At the DFT (r2SCAN) level, C/CoSi2(110) (fluorite structure, 1 adatom/cell) (in-plane cell area 120 Å²) (remark: the bare face reconstructs in this cell) shows a mean length of the Co–C bonds joining the added atoms to the substrate of 1.91 Å and a mean length of the Si–C bonds joining the added atoms to the substrate of 1.81 Å.